Compound & Symmetry & Functional & Result \\
\hline
Hf$_{2}$TaN & Cmmm, #65 & HISS & density of states N(E) averaged over approximately E$_{F}$ ± 0.2 eV 0.312 states/eV per atom \\
ZrInAl$_{2}$ & I-4m2, #119 & MACE-MPA-0 (machine-learned potential) & Hill shear modulus 72.23 GPa; Hill-averaged Young's modulus 173.6 GPa; C$_{11}$ 176.8 GPa; C$_{12}$ 92.60 GPa; C$_{13}$ 36.90 GPa; C$_{33}$ 189.6 GPa \\